Computed values

At the r²SCAN+rVV10 level, H2 adsorbed on amorphous SiO2 with 4.1 OH per nm², carrying the product of O-H* + MoCp2H2 → O-MoH(C5H5)2* + H2 (simulation cell cross-section 1.45 nm²) (remark: not checked against measurements; one patch of a glass that a learned potential made; the precursor's own reaction is doubtful; the slab has a lower form) shows a molecular ΔE_ads (negative for binding) of -0.14 eV.

At the r²SCAN level, an O atom (bonded to 1 In, 1 Ga and 2 Zn; to 1 In, 1 Ga and 1 Zn without the defect; 3.34 Å from the defect) at an O vacancy (charge 0; the missing O was bonded to 2 In and 1 Ga; nearest metals In at 1.5 Å, Ga at 1.7 Å, In at 2.5 Å, Zn at 3.2 Å and In at 3.5 Å) in amorphous InGaZnO4 of low density (5.53 g/cm³) (remark: not checked against measurements; a learned potential made the glass; with the core hole its sign may differ) shows an initial-state O 1s core-level binding energy shift relative to the O average in the defect-free film of -0.16 eV and an initial-state O 1s core-level binding energy shift relative to the same atom in the defect-free structure of 0.17 eV.